Calculated properties

* antimony selenide iodide in #62: perturbation theory for the Raman spectrum (r²SCAN, on rev-vdW-DF2's modes) strongest-peak-to-total Raman area ratio A_peak/A_total 20 %